DFT results

[Boltzmann equation in r2SCAN] MgZnTi2O6 (R3): ratio of coherence conductivity κc to total lattice thermal conductivity κL at 300 K (BTE with the r2SCAN functional) = 8.64 %, κph anisotropy ratio (max/min, 300 K, r2SCAN-BTE) = 1.13, κ_lat along the lowest-conductivity axis (T = 300 K, BTE, r²SCAN) = 5.88 W m⁻¹ K⁻¹, average phonon linewidth-to-frequency ratio at 300 K from the Boltzmann transport equation with r2SCAN = 2.62 %, mean phonon thermal conductivity at 300 K calculated with the r2SCAN functional = 6.37 W m⁻¹ K⁻¹
[Boltzmann equation in r2SCAN+rVV10] beta-Zr2N2S: ratio of coherence conductivity κc to total lattice thermal conductivity κL at 300 K (BTE with the r2SCAN functional) = 0.61 %, κph anisotropy ratio (max/min, 300 K, r2SCAN-BTE) = 1.85, κ_lat along the lowest-conductivity axis (T = 300 K, BTE, r²SCAN) = 13.18 W m⁻¹ K⁻¹, average phonon linewidth-to-frequency ratio at 300 K from the Boltzmann transport equation with r2SCAN = 0.75 %, direction-averaged lattice contribution to the thermal conductivity at 300 K from Boltzmann transport theory at the r2SCAN level = 20.68 W m⁻¹ K⁻¹
[Boltzmann equation in r2SCAN+rVV10] CrSeCl (Pmmn): ratio of coherence conductivity κc to total lattice thermal conductivity κL at 300 K (BTE with the r2SCAN functional) = 0.41 %, mean fractional phonon linewidth ⟨Γ/ω⟩ at T = 300 K from vdW-corrected r²SCAN = 0.8 %
[Boltzmann equation in r2SCAN] geikielite (magnesium metatitanate): ratio of coherence conductivity κc to total lattice thermal conductivity κL at 300 K (BTE with the r2SCAN functional) = 4.69 %, ratio of the largest to the smallest principal lattice thermal conductivity at 300 K calculated with r2SCAN = 1.08, minimum over directions of the r2SCAN lattice thermal conductivity (LTC) at 300 K = 11.35 W m⁻¹ K⁻¹, mode-averaged phonon linewidth normalized by frequency at 300 K with the r2SCAN meta-GGA = 1.8 %, direction-averaged lattice contribution to the thermal conductivity at 300 K from Boltzmann transport theory at the r2SCAN level = 11.98 W m⁻¹ K⁻¹ [lab value: thermal conductivity = 6.7 W/(m K) (ceramic, 298 K, 1.7% porosity)]